Simulation summary

1. Li2TeIBr5 (Cm), -1% uniaxial strain along [100]: PBEsol+D3(BJ) computed smallest direct gap 1.764 eV
2. PdNi2S4 (Cmmm), at 3 GPa: PET-MAD-S 1.6 (machine-learned potential) lowest optical phonon at the zone centre (negative if imaginary) 102.7 cm⁻¹